Task: estimate the r2SCAN+rVV10 result for an unsupported 3-cation-layer (111) slab cleaved from ferroelectric o-HfO$_2$ (Pca21) (polar axis along c, 4 O per surface replaced by 2 F each, per 45 Å² cell) (remark: not checked against measurements; it may have no barrier to the lower form; only metastable).
Answer: mean cation Bader charge in cation layer 1 (counted from the polarization's positive face) 2.72 e, mean cation Bader charge in cation layer 2 (counted from the polarization's positive face) 2.67 e and mean cation Bader charge in cation layer 3 (counted from the polarization's positive face) 2.73 e

Task: estimate the r2SCAN+rVV10 result for the 8-cation-layer unsupported (100) slab of anatase TiO$_2$ (space group I41/amd) (4 adsorbed NH$_3$ per face in a 2×1 cell (72 Å²)) (remark: not checked against measurements).
Answer: mean cation Bader charge in cation layer 1 (counted from the surface, mean of both faces) 2.32 e, mean cation Bader charge in cation layer 2 (counted from the surface, mean of both faces) 2.34 e, mean cation Bader charge in cation layer 3 (counted from the surface, mean of both faces) 2.36 e and mean cation Bader charge in cation layer 4 (counted from the surface, mean of both faces) 2.36 e